First-principles data

According to DFT (PBEsol), NbAu4 (I4/mmm) has a bulk modulus of 181 GPa. At the DFT (r2SCAN) level, a film with its surfaces parallel to the (101̄0) planes of SrMgAg₂Ga₂ (about 12 Å thick, with gold in place of the outermost silver) (remark: doubtful) shows a density of states within about 0.2 eV of the Fermi level of 0.486 states/eV per atom.